Within r²SCAN, Na2SiH6 [P-3m1] is found to have a formation energy from the elements of -0.14 eV atom⁻¹. rhombohedral NbO$_{2}$(CO$_{2}$) [R-3m, No. 166] was studied in r²SCAN+rVV10, where its formation energy from the elements equals -1.88 eV atom⁻¹. tetragonal ScInN$_{2}$ [P-4m2, No. 115] was studied in r²SCAN, where its formation energy from the elements equals -0.96 eV atom⁻¹. Within r²SCAN+rVV10, triclinic GaCrGeS$_{5}$ [P1, No. 1] is found to have a formation energy from the elements of -0.72 eV atom⁻¹.